Computed values

formula  system  method  remark  result
Si(111) with each topmost Si atom capped by a single H  band of the antisymmetric C-H stretch of CH3 bonded to C (6 modes per cell) at the reacting site after the step Si-H* + Hf(NEtMe)4 → Si-Hf(NEtMe)3* + HNEtMe, 1.2 nm² cell  DFT-PBEsol  not checked against measurements; the product may have lower forms; rough, from few k-points  infrared intensity per cell, sum of the two in-plane polarizations 110 km/mol
NH<sub>2</sub>-terminated α-cristobalite SiO<sub>2</sub>(101) (4.9 NH<sub>2</sub>/nm²)  band of the rock of CH3 bonded to Si (the highest in wavenumber of 3 such; 3 modes per cell) at the reacting site after the step N-H* + SiMe3(NMe2) → N-SiMe3* + HNMe2, 1.6 nm² cell  DFT-PBEsol  not checked against measurements; one of several forms of this termination; the product may have lower forms  infrared intensity per cell for polarization perpendicular to the surface 45 km/mol